Computed values

1. c-BN, pair made of O on the N site and C on the B site, charge -1, spin 1/2, about Cs symmetry, nucleus: B with 4 N at 1.52 to 1.59 Å, 2.11 Å from the atom with the most spin, mean of 2 alike: PBEsol on HSE06 geometries isotropic ¹¹B hyperfine coupling a 10.7 MHz, axial ¹¹B hyperfine coupling b (A∥ = a + 2b) 1.01 MHz, quadrupole coupling eQVzz/h of ¹¹B 0.33 MHz, net spin on the atom (in its Voronoi cell) 0.016 electrons